Simulation summary

B-Nb2O5, Zr replacing Nb (Zr_{Nb}) by DD-RSH-CAM (remark: a charge may not be stable; this method missed its lab check on levels) -> classical CC-diagram barrier to nonradiative electron trapping by a defect of charge 0 0.33 eV